Calculated properties

At the PBEsol + Landauer transport level, the N-decorated 52.2° Σ75 (3 -4 0)/(2 -11 10) asymmetric GB of CsCl-structured NiAl (lowest arrangement found, 3.25 solute atoms per nm²) (remark: the same calculation in r2SCAN missed its lab check on pure metals' clean boundaries; includes any change in the boundary's own structure; may depend on the cell's size; may not be converged) shows an additional specific resistance due to the solute of 0.264 fΩ m².

According to r2SCAN + defect scattering theory, W_{Al} in Mo3Al (Pm-3n) (remark: not checked against measurements) has a residual resistivity increase per at.% of defects, dilute limit of 36.2 μΩ cm per at.%.

According to PBEsol ΔSCF on r2SCAN+rVV10 geometries, a C atom (in C2H6Al; bonded to 3 H and Al; one of 2 alike) of the adsorbed product of the step O-SiMe3* + AlMe3 → O-AlMe2* + SiMe4 (earlier: SiMe3(NMe2) binds at O-H and loses NMe2 as HNMe2) on (101)-oriented α-cristobalite SiO2 with a single-silanol surface concentration of 4.9 × 10¹⁴ cm⁻² (coverage 0.61 per nm²) (remark: not checked against measurements; the product may have lower forms) has a ΔE_B(C 1s) relative to gaseous Me3Al (reference C bound to 3 H and Al) of -0.38 eV.

According to ωB97M-V/SMD//B3LYP-D4, the oxidation of the Ge–H bond in Ge(OH)3-H by H2O2 in aqueous solution (3 further explicit waters, etchant at 1 mol/L, multistep oxidation) (remark: this method missed its lab check; probably too high, as this functional overestimates saddles with a long O-O bond; ωB97M-V's barriers for Ge and SiGe are far above those from measured etch rates) has a Gibbs free energy of activation ΔG‡ at 25 °C for the greatest climb from the reactants or any previously reached minimum of 139.9 kJ/mol, a log10 k (Eyring, per bond, k in s⁻¹, 25 °C, 1 M etchant) of -11.7 and a log10 of the bimolecular Eyring rate constant per bond (L mol⁻¹ s⁻¹, 25 °C, dilute limit) of -11.7.

At the transition-state theory on rev-vdW-DF2//r2SCAN+rVV10 level, the reaction [I]* + Hf(NMe2)4 → NMe2* + [I]Hf(NMe2)3 (Hf(NMe2)4 = tetrakis(dimethylamido)hafnium) at a full inhibitor layer of iodoethane (bound by EtI → C2H5* + I*; 2.7 per nm²) on pristine Cu(111) (1.48 nm² cell, gas at 10 Pa) (remark: not checked against measurements; from a constrained structure, not a true saddle; with estimated vibrations) shows a log10 of the rate constant from the adsorbed state in s⁻¹ at 250 °C of -5.4.

At the DFT (PBEsol) level, polar orthorhombic (Pca21) ZrO2 with Ti on 18.8% of the cation sites (stress-free, one quasi-random Zr26Ti6O64 cell) (remark: not checked against measurements; uncertain, as one strain is very soft) shows a bulk modulus (Voigt–Reuss–Hill average) of 129 GPa and a Hill shear modulus, G_H of 86 GPa.

According to scalar-relativistic LDA, an isolated system of one neutral krypton atom and one neutral antimony atom (lowest electronic state found, relative to the separate atoms) (remark: not checked against measurements) has an interatomic potential energy U(r) at r = 0.7 Å of 922.1 eV, an interatomic potential energy U(r) at r = 0.8 Å of 561.2 eV, an interatomic potential energy U(r) at r = 0.9 Å of 348.0 eV, an interatomic potential energy U(r) at r = 1 Å of 224.0 eV, an interatomic potential energy U(r) at r = 1.1 Å of 149.2 eV and an interatomic potential energy U(r) at r = 1.2 Å of 101.7 eV.

At the CCSD(T)//ωB97X-D3(BJ) level, gaseous CaMe (name: methylcalcium) (remark: not checked against measurements) shows a vertical ionization energy of 5.52 eV, an adiabatic ionization energy of 5.51 eV, a vertical EA of 0.95 eV, an electron affinity (adiabatic) of 0.99 eV and a first VDE of the corresponding monoanion of 0.98 eV.

At the LAK on r2SCAN geometries level, an In atom (neighbours O at 2.13, 2.17, 2.17, 2.21 and 2.35 Å; nearest metal Zn at 3.06 Å; 2.86 Å from the defect) at interstitial H (charge +1; as a hydroxyl; nearest metals In at 2.6 Å, In at 2.6 Å, In at 2.7 Å, Ga at 2.8 Å and Ga at 2.8 Å) in underdense amorphous InGaZnO4 of density 5.53 g/cm³ (remark: such values missed their lab check, which had only other elements; a learned potential made the glass; includes a lasting rearrangement of the glass) shows a C_Q(¹¹⁵In) of 268 MHz and an electric-field-gradient (EFG) asymmetry η of 0.49.

At the r2SCAN meta-GGA level, C on O's site in a stack of amorphous HfO2 between TaN(001) electrodes with 4.8 more O per nm² (2.0 Å from the electrode's outer plane at interface 1, at a site bonded to 2 Hf + 1 Ta, 8.0×10¹³ per cm²) (remark: one site in one model; not checked against measurements) shows a formation energy at the electrode Fermi level, referenced to graphite and molecular O2 of 5.71 eV.

According to rev-vdW-DF2, BH2OH* dissociation into BH2* and OH* on Mo(110) (remark: not checked against measurements) has an energy of reaction with all species adsorbed separately of -0.26 eV.

At the r2SCAN on r2SCAN+rVV10 geometries level, a surface Ru atom (bonded to 9 Ru, and to C and Ru of the adsorbate; 0.2 Å above the adsorbate-free surface's top heavy atom; one of 2 alike) beside reacted RuCpEt(CO)2 (split into C8H10ORu (on Ru) and CO (on Ru)) on bare Ru(0001) (coverage 0.99 per nm²) (remark: other products may be lower) shows a ground-state QTAIM charge of Ru of 0.08 e, a final-state partial charge on Ru from Bader analysis, including the charge of the core hole of -0.22 e and a difference between the highest and lowest initial-state Ru 3d5/2 shifts of like atoms of 0.07 eV.